Computed values

[a hydrogen-like model (on r2SCAN+rVV10's band mass)] HgCdF4 [P4/mmm], interstitial H (remark: a hydrogen-like estimate): EC − ED of interstitial hydrogen (HSE06) = 0.07 eV, HSE06 depth of the defect's deepest level from the nearer band edge = 0.07 eV
[the study of a defect in HSE06 (with r2SCAN+rVV10's lattice and size correction)] Be3WN4 [#121], interstitial H (H_{i}): EC − ED of interstitial hydrogen (HSE06) = 0.85 eV, defect acceptor ionization energy EA − EV calculated with HSE06 = 3.57 eV, HSE06 depth of the defect's deepest level from the nearer band edge = 0.85 eV, formation energy of interstitial H⁺ at the valence band maximum (HSE06, relative to H2 gas) = -0.93 eV
[the study of a defect in HSE06 (with r2SCAN's lattice and size correction)] NaCa2Nd5Al4O16 [#25], interstitial H (H_{i}) (remark: 4f levels left out): EC − ED of interstitial hydrogen (HSE06) = 1.06 eV, defect acceptor ionization energy EA − EV calculated with HSE06 = 3.04 eV, HSE06 depth of the defect's deepest level from the nearer band edge = 1.06 eV, formation energy of interstitial H⁺ at the valence band maximum (HSE06, relative to H2 gas) = -1.21 eV
[the study of a defect in HSE06 (with r2SCAN+rVV10's lattice and size correction)] alpha-LiGaO2, interstitial H (H_{i}): EC − ED of interstitial hydrogen (HSE06) = 0.92 eV, defect acceptor ionization energy EA − EV calculated with HSE06 = 5.14 eV, HSE06 depth of the defect's deepest level from the nearer band edge = 0.92 eV, formation energy of interstitial H⁺ at the valence band maximum (HSE06, relative to H2 gas) = -1.86 eV
[the study of a defect in HSE06 (on r2SCAN's structures)] Ca3Sn2O7 [#36], interstitial H (H_{i}): EC − ED of interstitial hydrogen (HSE06) = 0.14 eV, defect acceptor ionization energy EA − EV calculated with HSE06 = 4.31 eV, HSE06 depth of the defect's deepest level from the nearer band edge = 0.14 eV
[the study of a defect in HSE06 (with r2SCAN+rVV10's lattice and size correction)] TiSnO4 [#13], interstitial H (H_{i}): EC − ED of interstitial hydrogen (HSE06) = 0.59 eV, HSE06 depth of the defect's deepest level from the nearer band edge = 0.59 eV, formation energy of interstitial H⁺ at the valence band maximum (HSE06, relative to H2 gas) = -2.58 eV
[the study of a defect in HSE06 (on r2SCAN+rVV10's structures)] K3TaS4 [#62], interstitial H (H_{i}): EC − ED of interstitial hydrogen (HSE06) = 1.47 eV, defect acceptor ionization energy EA − EV calculated with HSE06 = 2.25 eV, HSE06 depth of the defect's deepest level from the nearer band edge = 1.47 eV
[the study of a defect in HSE06 (with r2SCAN's lattice and size correction)] Bi4TiSi2O12 [I-42d], interstitial H: EC − ED of interstitial hydrogen (HSE06) = 1.67 eV, defect acceptor ionization energy EA − EV calculated with HSE06 = 3.39 eV, HSE06 depth of the defect's deepest level from the nearer band edge = 1.67 eV, formation energy of interstitial H⁺ at the valence band maximum (HSE06, relative to H2 gas) = -1.70 eV